Computed values

Formula, System, Theory, Remark, "Cu 2p3/2 core-level binding energy (CLBE, Fermi-level reference, aligned to one measured peak) [eV]", XPS chemical shift of Cu 2p3/2 from the substrate component [eV]
Cu(111) (clean surface), "surface Cu atom (bonded to 9 Cu, and to Zn of the adsorbate; level with the adsorbate-free surface's top heavy atom; one of 3 alike) beside reacted ZnCl2 (split into ClZn (on Cu) and Cl (on Cu)), adsorbate coverage of 1.14 per nm²", RPBE ΔSCF on r2SCAN+rVV10 geometries, "its lab check passed, but had no case like this; other products may be lower", 932.77, -0.04